DFT results

an unsupported (101) nanosheet comprising 6 cationic layers of t-Hf₀.₅Zr₀.₅O₂ (P42/nmc) (orientation indexed in a 3.6 × 3.6 × 5.2 Å cell, Hf/Zr plane-by-plane ordering, bare, Sc_Hf (2) with V_O (1) per 45 Å² cell, dopants in the middle of the film) was studied in LDA on r²SCAN+rVV10 geometries (remark: not checked against measurements; the doped film is only metastable; includes a rearrangement of a face), where its energy of solution of Sc from cubic bixbyite Sc₂O₃, releasing monoclinic HfO₂ equals 0.442 eV per Sc and its absolute change in vacuum-level offset upon doping equals 0.32 eV.